Calculated properties

With scalar-relativistic r2SCAN, we obtain for a free pair of neutral iron and tungsten atoms (lowest state found, V(r)/(Z_1Z_2e²/4πε_0r)) (remark: not checked against measurements; lacks spin-orbit coupling, which matters here) an interatomic screening function at 1 Å separation of 0.00447, an interatomic screening function at 1.1 Å separation of 0.00284, an interatomic screening function at 1.2 Å separation of 0.00175, an interatomic screening function at 1.3 Å separation of 0.00102, an interatomic screening function at 1.4 Å separation of 0.000552 and an interatomic screening function at 1.5 Å separation of 0.000260.
Calculations on an isolated pair of neutral Sc and Nb atoms (lowest electronic state found, the interaction energy over the bare nuclei's repulsion) with scalar-relativistic r2SCAN (remark: not checked against measurements) yield an interatomic screening function at 1.2 Å separation of 0.00441, an interatomic screening function at 1.3 Å separation of 0.00289, an interatomic screening function at 1.4 Å separation of 0.00180, an interatomic screening function at 1.5 Å separation of 0.00102, an interatomic screening function at 1.6 Å separation of 0.000490 and an interatomic screening function at 1.8 Å separation of -4.57e-05.